Simulation summary

4H-SiC (P63mc), Zr on C's site, 4H polytype, quasi-cubic (k) C site, charge +2, Zr relaxed off the site, no free-carrier scattering, 1e20 defects/cm³, 300 K, relaxation-time approximation | HSE06 (partly with r2SCAN force constants) + T-matrix and Boltzmann transport (remark: the same calculation in r2SCAN missed its lab check on dopants that give free carriers; the defect's scattering is probably a little low; from a small supercell, whose images affect the defect strongly) | phonon frequency (below which 50% of the heat is carried) 2.1 THz | phonon mean free path (below which 50% of the heat is carried) 2400 nm
BN (F-43m), interstitial P, charge +1, no free-carrier scattering, 1e20 defects/cm³, 300 K, relaxation-time approximation | PBEsol (partly with r2SCAN force constants) + T-matrix and Boltzmann transport (remark: the same calculation in r2SCAN missed its lab check on dopants that give free carriers; the defect's scattering is probably a little low) | phonon frequency (below which 50% of the heat is carried) 8.7 THz | phonon mean free path (below which 50% of the heat is carried) 88 nm